DFT results

compound & symmetry & system & theory & remark & result \\
\hline
HF₂⁻ etching of the Sn–O bond in Sn(OH)₃–OIn(OH)₂(H₂O) in aqueous solution, as a cluster model of an oxide of In, Ga, Zn or Sn such as IGZO or ITO & - & 3 added explicit waters, c(etchant) = 1 mol/L, via initial addition of the new group to the metal & r²SCAN-D4/SMD//B3LYP-D4 & this method missed its lab check; includes the metal's uptake of water; the metal may hold too few waters; forms with a further bridge, which can be much lower, were left out & Gibbs free energy of the product complex relative to the separated reactants at 25 °C -131.7 kJ mol⁻¹ \\
amorphous HfO2 on amorphous InGaZn4O7 & - & O atom (bonded to 1 Ga at 1.83 Å and 2 Hf at 2.16 to 2.25 Å; 3.1 Å from the defect's centre; 0.8 Å into the amorphous HfO2 from the interface) at In on Hf's site (charge -1; 0.6 Å into the amorphous HfO2 from the interface) in a stack & hybrid DFT (HSE06) & one small model of the interface & ground-state IAO charge of O -0.82 e \\
Si & Fd3̄m & zirconium interstitial at the Lomer edge dislocation, Burgers vector 1/2⟨110⟩, line along ⟨110⟩, glide plane (001), core structure: 5/7 ring, one defect per 15.4 Å of line & HSE06 on r²SCAN geometries & the same calculation in r2SCAN missed its lab check; may be much too strong, as the cell's other dislocations add to the shear; the crystal between the cell's cores is strongly sheared & defect–dislocation interaction energy, attraction counted as positive, Fermi energy 0.23 eV above the valence band edge 1.50 eV; defect–dislocation interaction energy, attraction counted as positive, Fermi energy 0.93 eV above the valence band edge 2.10 eV \\
m-HfO₂ & - & Ba-Ta pair (Ba_Hf–Ta_Hf), overall spin moment 1 μB when the defect charge is +2, 0 μB when it is +1 & DFT (r2SCAN) & one charge would lose its carrier to a band; the host also self-traps holes; from an extrapolated curve; such barriers missed their lab check, and real ones can be far lower & classical activation energy for hole capture at charge +1, from the CC diagram 0.28 eV; Marcus barrier height for hole trapping at the defect with charge +1 0.30 eV \\
reaction Rh(EtCp)(chd)* → Rh(chd)* + (EtCp)* on Rh(111) precovered with 10.2 H per nm² & - & 1.57 nm² cell, chd: 1,3-cyclohexadiene & harmonic transition-state theory on RPBE//rev-vdW-DF2 & any barrier to entering the layer is left out; DFT didn't follow the whole path; the saddle is mainly another motion than the bond's breaking; may be too fast, as any rise to the separated fragments isn't counted & log10 of the reactive uptake coefficient at 300 °C, excluding site blocking by the layer -19.8 \\
polar orthorhombic (Pca21) ZrO2 with Si on 3.12% of the cation sites and Ti on 3.12% of the cation sites & - & stress-free, one quasi-random Zr30SiTiO64 cell, single domain, axis 1 the long one and 3 along the polarization as counted from fluorite & hybrid DFT (HSE06) & not checked against measurements; the polar phase is strongly distorted; functionals disagree widely & e33 piezoelectric coefficient -1.67 C/m2 \\
the gas-phase ligand exchange NbH3Cp2 + Al(CH3)3 → NbH3(CH3)Cp + Al(CH3)2Cp & - & - & ωB97M-V//ωB97X-D3(BJ) & not checked against measurements; one step's saddle wasn't found in DFT & relative enthalpy ΔH of the singlet TS in step 1 of 2 at 298 K (separated reactants as zero) 148.4 kJ mol⁻¹ \\
I-doped CdTe (F-43m, 2.3×10²⁰ cm⁻³, 1.56% of Te sites substituted) & - & periodic dopant array, charge state q = 0, cell fixed to the undoped r2SCAN+rVV10 lattice, no SOC & TASK on r²SCAN geometries & not checked against measurements & VBM energy of the doped crystal relative to the pristine VBM, after alignment at the host cores -0.022 eV; fraction of spectral weight preserved at the valence band edge 97 %; proportion of the VBM wavefunction residing on I 0.2 %; CBM shift upon doping, with host-core alignment -0.037 eV; fraction of spectral weight preserved at the conduction band edge 100 %; I contribution to the conduction band minimum 0.5 % \\
sinoite (Si₂N₂O) & - & B-O pair (B_Si–O_N), charge 0, C1 symmetry, atom: the defect's B, with 1 O and 2 N as neighbours & DFT (r2SCAN) & - & single-atom spring constant k_max along the stiffest direction with all other atoms clamped 42.4 eV/Å²; middle eigenvalue of the on-site force-constant matrix with all other atoms held fixed 34.5 eV/Å²; self-force constant along the softest principal axis with the rest of the lattice frozen 14.6 eV/Å² \\
amorphous In-Ga-Zn-O (In:Ga:Zn = 5:1:6) & - & Zn atom (bonded to 4 O; 3.68 Å from the defect) at an O vacancy (charge +2; the missing O was bonded to 1 In, 1 Ga and 2 Zn; nearest metals Zn at 1.9 Å, Zn at 2.2 Å, Ga at 2.4 Å, In at 2.6 Å and Zn at 3.1 Å) & DFT (r2SCAN) & not checked against measurements; a learned potential made the glass; without the cell's charged background, about 0.2 eV higher per unit of positive charge; with the core hole its sign may differ & ΔEB(Zn 1s, initial state) with respect to the pristine-film Zn average 0.00 eV; initial-state ΔBE(Zn 1s) vs. the same atom without the defect -0.20 eV \\
H/Ge(111) at a coverage of one H on every top-layer Ge atom & - & etch step (*Ge)3Ge(CH3) + H2O(g) → (*Ge)2Ge(CH3)(OH) + *GeH (H2O breaking the Ge-Ge back bond), 1.25 nm² surface cell & r²SCAN+rVV10 & - & change in surface-normal dipole per cell at the TS vs. the pre-reaction surface (outward positive) 0.12 e Å; Hirshfeld charge of the reacting O in the TS -0.20 e; Hirshfeld charge of the reacting H in the TS 0.01 e; change in surface-normal dipole per cell with products adsorbed vs. the pre-reaction surface (outward positive) 0.12 e Å \\
tetragonal (P42/nmc) ZrO2 & - & clamped to the polar phase's (011) plane at +3% biaxial strain, in its own lowest orientation & DFT-PBEsol & the same calculation in r2SCAN+rVV10 missed its lab check; the tetragonal cell is distorted, and is tetragonal only on average & energy relative to the polar o-phase (Pca2_1) film 30.2 meV per formula unit \\
rock salt AlN with Li on 4.17% of the cation sites and Si on 8.33% of the cation sites & - & stress-free, one quasi-random Al42Si4Li2N48 cell & DFT-PBEsol & not checked against measurements & unit-cell dimension a 4.037 Å \\
Cl diffusion toward the bulk at the Ti(0001) surface & - & Cl at 1.9 at./nm², from its strongest binding site on the surface to its strongest within 2.15 Å below it & BEEF-vdW + harmonic transition-state theory on rescaled rev-vdW-DF2 geometries and vibrations & not checked against measurements; magnetic, but relaxed without spin & log₁₀(k/s⁻¹) at 200 °C -24.9; log₁₀(k/s⁻¹) at 300 °C -18.5; log₁₀(k/s⁻¹) at 400 °C -13.9 \\
β-Si3N4(0001) with 6.0 Cl and 6.0 NH per nm² & - & etch step (*N)SiCl3 + HF(g) → *NH + SiCl3F(g) (HF breaking the last Si-N back bond; once the site has reacted with 2 HCl), 1.50 nm² cell & transition-state theory on rev-vdW-DF2//r²SCAN+rVV10 & r2SCAN+rVV10 missed its lab check on barriers; a higher saddle may lie on the way; includes the strain of a crowded layer & log10 of the reaction rate per free site in s⁻¹ from the gas phase at 1 Torr and 25 °C -5.0; log10 of the reaction rate per free site in s⁻¹ from the gas phase at 1 Torr and 250 °C -1.9; log10 of the reaction rate per free site in s⁻¹ from the gas phase at 1 Torr and 600 °C -0.2; log₁₀[k(25 °C)/s⁻¹] for reaction from the adsorbed complex 1.3; log₁₀[k(250 °C)/s⁻¹] for reaction from the adsorbed complex 5.8 \\
amorphous Ga-Zn oxide (Ga:Zn = 1:5) & - & Zn atom (bonded to 3 O; to 4 O without the defect; 2.27 Å from the defect) at an O vacancy (charge +2; the missing O was bonded to 4 Zn; nearest metals Zn at 2.3 Å, Zn at 2.4 Å, Zn at 2.6 Å, Zn at 3.3 Å and Zn at 3.4 Å) & LAK on r²SCAN geometries & such values missed their lab check; a learned potential made the glass & ⁶⁷Zn NMR quadrupolar coupling parameter C_Q 55.2 MHz \\